DFT results

We ran r²SCAN+rVV10 on a Br atom (bonded to 2 Zn of the surface) of reacted HBr (split into Br (on Zn) and H (on O)) on clean wurtzite ZnO(10-10) (adsorbed at a surface density of 0.75 × 10¹⁴ per cm²) (remark: other products may be lower) and found that its minimum adsorbate–substrate bond length d(Br–Zn) is 2.43 Å, its d_max(Br–Zn_surf) is 2.59 Å and its height above the topmost non-hydrogen atom of the adsorbate-free surface is 2.0 Å.